r²SCAN gives Sr2Fe3RuSi4 (space group P4/nmm, No. 129) a net magnetic moment μ of 0.00 Bohr magnetons per atom.
r2SCAN+rVV10 gives Zn2GaSbN4 (space group I-4m2) a net magnetic moment μ of 0.00 Bohr magnetons per atom.
r²SCAN gives Mg4Nb2O9 (space group P-3c1, No. 165) a net magnetic moment μ of 0.00 Bohr magnetons per atom.
r²SCAN predicts that Er2Mn3Co4B6 (space group R-3m, No. 166) (remark: 4f moments left out; the magnetic order is undecided) has a net magnetic moment μ of 1.08 Bohr magnetons per atom.
r²SCAN predicts that HfZn3 (space group P-3m1, No. 164) has a net magnetic moment μ of 0.00 Bohr magnetons per atom.
r²SCAN predicts that Eu3Hf3Sb4 (space group C2/m, No. 12) (remark: the magnetic order is undecided) has a net magnetic moment μ of 0.69 Bohr magnetons per atom.
r2SCAN+U predicts that vanadium trioxide (space group Pbca, No. 61) has a net magnetic moment μ of 0.00 Bohr magnetons per atom.
r2SCAN+rVV10 predicts that YNiTiS5 (space group P4/nmm) has a net magnetic moment μ of 0.03 Bohr magnetons per atom.
r²SCAN gives Cu2ZrRuO6 (space group P1, No. 1) a net magnetic moment μ of 0.00 Bohr magnetons per atom.
r2SCAN+rVV10 predicts that Mo2S5 (space group P1) has a net magnetic moment μ of 0.00 Bohr magnetons per atom.
r²SCAN gives RbZnAlF6 (space group Imma) a net magnetic moment μ of 0.00 Bohr magnetons per atom.
r²SCAN gives Mo2SiO5 (space group C2/m, No. 12) a net magnetic moment μ of 0.00 Bohr magnetons per atom.